Computed values

Σ29 (520)[001] symmetric tilt grain boundary in fcc Cu by r2SCAN meta-GGA => shortest Cu-Cu distance 2.30 Å